Simulation summary

LAK on r²SCAN geometries predicts that an O atom (bonded to 2 In and 1 Ga; 2.46 Å from the defect) at interstitial H (charge -1; as H on metal; nearest metals In at 1.8 Å, Ga at 1.9 Å, Ga at 2.6 Å, In at 2.7 Å and Ga at 3.2 Å) in amorphous In-Ga mixed oxide with a molar In-to-Ga ratio of 1:2 (remark: such values missed their lab check; a learned potential made the glass; usually not the lowest form at this charge) has a ¹⁷O quadrupole coupling C_Q (eQV_zz/h) of 4.05 MHz.
LAK on r²SCAN geometries gives an O atom (neighbours Zn at 1.92 Å (which has 4 O), Zn at 2.00 Å (4 O), Ga at 2.04 Å (5 O), Ga at 2.05 Å (5 O); 3.74 Å from the defect) at interstitial H (charge -1; as H on metal; nearest metals Ga at 1.5 Å, Ga at 2.6 Å, Ga at 2.8 Å, Ga at 3.1 Å and Zn at 3.1 Å) in amorphous Ga-Zn mixed oxide with a molar Ga-to-Zn ratio of 2:1 (remark: such values missed their lab check; a learned potential made the glass; usually not the lowest form at this charge; includes a lasting rearrangement of the glass) a ¹⁷O quadrupole coupling C_Q (eQV_zz/h) of -2.03 MHz and an asymmetry parameter η of the electric field gradient tensor of 0.77.
DFT (r2SCAN) gives an O atom (bonded to 3 Ga at 1.82 to 1.96 Å) in amorphous 2:3:1 indium-gallium-zinc oxide (defect-free, quenched sample 5) (remark: such values missed their lab check; a learned potential made the glass) a ¹⁷O quadrupole coupling C_Q (eQV_zz/h) of 4.28 MHz and an asymmetry parameter η of the electric field gradient tensor of 0.71.
HSE06 on r²SCAN geometries predicts that an O atom (bonded to 3 Ga at 1.83 to 1.92 Å) in amorphous Ga-Zn mixed oxide with a molar Ga-to-Zn ratio of 1:1 (defect-free, quenched sample 8) (remark: such values missed their lab check; a learned potential made the glass) has a ¹⁷O quadrupole coupling C_Q (eQV_zz/h) of 5.33 MHz.
DFT (r2SCAN) predicts that an O atom (bonded to 2 Ga and 1 Zn; 2.19 Å from the defect) at an O vacancy (charge 0; the missing O was bonded to 3 Ga and 1 Zn; nearest metals Ga at 1.4 Å, Ga at 1.8 Å, Zn at 2.6 Å, Ga at 2.8 Å and Ga at 3.5 Å) in amorphous Ga-Zn mixed oxide with a molar Ga-to-Zn ratio of 5:1 (remark: such values missed their lab check; a learned potential made the glass; includes a lasting rearrangement of the glass) has a ¹⁷O quadrupole coupling C_Q (eQV_zz/h) of 5.55 MHz and an asymmetry parameter η of the electric field gradient tensor of 0.35.
LAK on r²SCAN geometries gives an O atom (bonded to 2 In, 1 Ga and 1 Zn; 2.83 Å from the defect) at interstitial H (charge -1; as a hydroxyl; nearest metals In at 2.6 Å, Zn at 2.6 Å, In at 2.7 Å, Ga at 2.8 Å and Ga at 3.0 Å) in amorphous 3:2:1 indium-gallium-zinc oxide (remark: such values missed their lab check; a learned potential made the glass; it may ionize in a larger cell; metals trap two of the electrons, and in HSE06 such forms are almost never as stable as charge +1) a ¹⁷O quadrupole coupling C_Q (eQV_zz/h) of -2.19 MHz.
HSE06 on r²SCAN geometries gives an O atom (bonded to 3 Ga; 2.89 Å from the defect) at an O vacancy holding one H (charge -1; as H on metal; the missing O was bonded to 3 Ga; nearest metals Ga at 1.9 Å, Ga at 1.9 Å, Ga at 2.0 Å, Ga at 2.6 Å and Ga at 3.2 Å) in Ga2O3 in the amorphous phase (remark: such values missed their lab check; a learned potential made the glass; metals trap two of the electrons) a ¹⁷O quadrupole coupling C_Q (eQV_zz/h) of 4.76 MHz.